DFT results

Crystal  Space group  System  Method  Maximum phonon frequency at Γ (simulation cell) [cm⁻¹]  Energy difference ΔE with respect to the P-6m2 arrangement having 30% dissimilar-atom pairs [meV atom⁻¹]
hexagonal Ga2TeSe  P-6m2  P-6m2 order with 5% unlike pairs  SevenNet-l3i5+D3(BJ) (machine-learned potential)  266.7  -5.660